We ran r2SCAN+U on Sr2BiFeO6 (P21/c) and found that its single-crystal elastic constant C46 is 4.9 GPa.